DFT results

HfV4S5Se5 (P3m1), at 2 GPa by PBE+D3(BJ) → volume per atom 17.7 Å³/atom